| compound | symmetry | system | functional | remark | result |
|---|---|---|---|---|---|
| Zr5CN4 | R-3m | - | PBE | - | density of states within about 0.2 eV of the Fermi energy 0.337 states/eV per atom |
| PdPtGe (palladium platinum germanide) | Amm2 | - | LAK | - | density of states within about 0.2 eV of the Fermi energy 0.223 states/eV per atom |
| Ta3WC2N2 | Cm | under biaxial strain of -2.4% in the (100) plane | TPSS | - | density of states within about 0.2 eV of the Fermi energy 0.360 states/eV per atom |
| Rh-Cu compound RhCu | P6_3/mmc | fixed CoCu cell | PBEsol | doubtful | density of states within about 0.2 eV of the Fermi energy 1.217 states/eV per atom |
| HfTaPd2Si4 (hafnium tantalum palladium silicide) | Pm | under biaxial strain of +2% in the (100) plane | r²SCAN | - | density of states within about 0.2 eV of the Fermi energy 0.279 states/eV per atom; strain energy 8.474 meV per atom; mean in-plane normal stress in the tension-positive convention 4.183 GPa |
| TaNbSi2 (tantalum niobium silicide) | Immm | - | r²SCAN | - | density of states within about 0.2 eV of the Fermi energy 0.437 states/eV per atom; Fermi velocity averaged over the Fermi surface 8.034 10⁵ m/s |
| Rb-Tl-Bi compound RbTl2Bi | Fm-3m | under biaxial strain of -0.8% in the (001) plane | PBE | - | density of states within about 0.2 eV of the Fermi energy 0.186 states/eV per atom; Fermi velocity averaged over the Fermi surface 5.716 10⁵ m/s; strain energy 0.336 meV per atom; mean in-plane normal stress in the tension-positive convention -0.159 GPa |
| TiWSi4 (titanium tungsten silicide) | Amm2 | - | PBEsol | - | density of states within about 0.2 eV of the Fermi energy 0.560 states/eV per atom |